Task: estimate the LDA result for Zr substituting for Al (Zr$_\text{Al}$) (site 2 of 2) in D022 VAl$_{3}$ [I4/mmm, no. 139] (16.7% Zr-doped).
Answer: D(E) averaged from about 0.4 eV below to about 0.4 eV above E$_{F}$ 0.645 states/eV per atom

Q: What does HSE06 give for Au substituting for Zn (Au$_\text{Zn}$) (next to 8 Mg and 4 Zn) in monoclinic ordered Mg$_{0.625}$Zn$_{0.375}$ [C2/m, no. 12] (sublattice concentration 1/12) (remark: doubtful)?
A: The D(E) averaged from about 0.4 eV below to about 0.4 eV above E$_{F}$ is 0.278 states/eV per atom.

Task: estimate the WC result for Ga substituting for Al (Ga$_\text{Al}$) (3-fold site) in hexagonal Ba$_{3}$Al$_{5}$ [P6$_{3}$/mmc, no. 194] (sublattice concentration 1/20).
Answer: D(E) averaged from about 0.4 eV below to about 0.4 eV above E$_{F}$ 0.497 states/eV per atom

Q: What does AM05 give for RuAsO4 [I41md]?
A: The D(E) averaged from about 0.4 eV below to about 0.4 eV above E$_{F}$ is 0.391 states/eV per atom.

Task: estimate the PBEsol result for Cl substituting for S (Cl$_\text{S}$) in rhombohedral LaYPS [R3m, no. 160] (sublattice concentration 1/7).
Answer: D(E) averaged from about 0.4 eV below to about 0.4 eV above E$_{F}$ 0.363 states/eV per atom

Task: estimate the r2SCAN+SOC result for a neutral Sn vacancy (V$_\text{Sn}$) (site 5 of 6) in monoclinic ordered Sn$_{0.6}$Si$_{0.4}$ [Cm, no. 8] (supercell size: 30 atoms).
Answer: D(E) averaged from about 0.4 eV below to about 0.4 eV above E$_{F}$ 0.229 states/eV per atom

Task: estimate the PBEsol result for Ge substituting for Sn (Ge$_\text{Sn}$) (site 1 of 3) in hexagonal LaV$_{6}$Sn$_{6}$ [P6/mmm, no. 191] (sublattice concentration 1/18).
Answer: D(E) averaged from about 0.4 eV below to about 0.4 eV above E$_{F}$ 0.683 states/eV per atom

Q: What does WC give for orthorhombic TiTaPtAl$_{3}$ [Amm2, no. 38]?
A: The D(E) averaged from about 0.4 eV below to about 0.4 eV above E$_{F}$ is 0.486 states/eV per atom.

Task: estimate the HSEsol result for tetragonal NbSiSe [P4/nmm, no. 129].
Answer: D(E) averaged from about 0.4 eV below to about 0.4 eV above E$_{F}$ 0.339 states/eV per atom

Q: What does SOGGA give for Mn substituting for Ru (Mn$_\text{Ru}$) (site 3 of 4) in triclinic Ba$_{2}$Ru$_{7}$O$_{18}$ [P$\bar{1}$, no. 2] (sublattice concentration 1/7) (remark: doubtful)?
A: The D(E) averaged from about 0.4 eV below to about 0.4 eV above E$_{F}$ is 0.693 states/eV per atom, the spin polarization near the Fermi level is -0.44 %, the cell spin magnetic moment is 2.325 μB and the largest single-site spin moment (m$_{max}$) is 2.357 μB.

Q: What does r2SCAN+SOC give for Si substituting for Ga (Si$_\text{Ga}$) (4-fold site) in orthorhombic La$_{2}$Au$_{4}$AgGa$_{3}$ [C222, no. 21] (sublattice concentration 1/9)?
A: The D(E) averaged from about 0.4 eV below to about 0.4 eV above E$_{F}$ is 0.495 states/eV per atom.

Task: estimate the rVV10 result for a neutral S vacancy (V$_\text{S}$) (site 5 of 5) in trigonal ordered PtSSe$_{0.8}$Te$_{0.2}$ [P3m1, no. 156] (supercell size: 45 atoms).
Answer: D(E) averaged from about 0.4 eV below to about 0.4 eV above E$_{F}$ 0.317 states/eV per atom

Task: estimate the r2SCAN+SOC result for W substituting for In (W$_\text{In}$) in L12 Pt$_{3}$In [Pm$\bar{3}$m, no. 221] (sublattice concentration 1/8).
Answer: D(E) averaged from about 0.4 eV below to about 0.4 eV above E$_{F}$ 0.531 states/eV per atom

Q: What does r2SCAN+SOC give for rhombohedral La$_{2}$PtAl$_{6}$Si$_{4}$ [R$\bar{3}$m, no. 166]?
A: The D(E) averaged from about 0.4 eV below to about 0.4 eV above E$_{F}$ is 0.265 states/eV per atom.

Task: estimate the r2SCAN+rVV10+SOC result for Ta2Si [I4/mcm].
Answer: D(E) averaged from about 0.4 eV below to about 0.4 eV above E$_{F}$ 0.489 states/eV per atom

Task: estimate the r2SCAN result for Cr2Co [I4/mmm].
Answer: D(E) averaged from about 0.4 eV below to about 0.4 eV above E$_{F}$ 0.799 states/eV per atom

Q: What does r2SCAN+SOC give for As substituting for Si in BaCuAlSi2 [I-4m2] (1 in 10)?
A: The D(E) averaged from about 0.4 eV below to about 0.4 eV above E$_{F}$ is 0.298 states/eV per atom.

Task: estimate the HSE06 result for Bi substituting for Sb in LaYSbTe [R3m] (1 in 7).
Answer: D(E) averaged from about 0.4 eV below to about 0.4 eV above E$_{F}$ 0.371 states/eV per atom

Q: What does HSE06 give for a neutral Pt vacancy (V$_\text{Pt}$) in tetragonal Ti$_{3}$Pt$_{2}$Ga [P4/mmm, no. 123] (supercell size: 24 atoms)?
A: The D(E) averaged from about 0.4 eV below to about 0.4 eV above E$_{F}$ is 0.742 states/eV per atom.

Task: estimate the LDA result for rhombohedral Yb$_{3}$Pd$_{4}$ [R$\bar{3}$, no. 148].
Answer: D(E) averaged from about 0.4 eV below to about 0.4 eV above E$_{F}$ 0.368 states/eV per atom

Q: What does HSE06+D3(BJ) give for a neutral Se vacancy (V$_\text{Se}$) in trigonal ZrPtSe$_{2}$Te$_{2}$ [P$\bar{3}$m1, no. 164] (supercell size: 24 atoms)?
A: The D(E) averaged from about 0.4 eV below to about 0.4 eV above E$_{F}$ is 0.244 states/eV per atom.

Task: estimate the optPBE-vdW result for Au substituting for Pd (site 3 of 3) in Ti4Pd5Zn [P4/mmm] (1 in 20).
Answer: D(E) averaged from about 0.4 eV below to about 0.4 eV above E$_{F}$ 1.036 states/eV per atom

Task: estimate the LDA result for tetragonal Mg$_{5}$GaSn [P4/mmm, no. 123] (remark: doubtful).
Answer: D(E) averaged from about 0.4 eV below to about 0.4 eV above E$_{F}$ 0.279 states/eV per atom

Q: What does vdW-DF-cx give for Cu substituting for Ti (Cu$_\text{Ti}$) (15-fold site) in hexagonal Ti$_{5}$Ge$_{3}$ [P6$_{3}$/mcm, no. 193] (sublattice concentration 1/20)?
A: The D(E) averaged from about 0.4 eV below to about 0.4 eV above E$_{F}$ is 0.725 states/eV per atom.